First-principles data

Calculations on interstitial H near the interface of Al2O3 on As-terminated GaAs(001) (1.0 Å into the GaAs from interface 2, the lower As-terminated (001) face of GaAs against Al2O3, bonded to 1 As at charge +1, bonded to 1 As at charge -1) with HISS (remark: one site in one model; a metastable level in HSE06; the same calculation in HSE06 missed its lab check) yield a (+1/0) charge transition level above the VBM of GaAs of 1.58 eV and a (0/-1) charge transition level above the VBM of GaAs of 0.75 eV.